Simulation summary

SnGeSi14 [Cm] by PBEsol0 -> calculated largest gap near EF 1.324 eV, calculated HOMO-LUMO energy gap ΔEHL 1.324 eV
Ni4ZnCdO8 [I-4] by r²SCAN -> maximum local spin moment 0.857 μ_B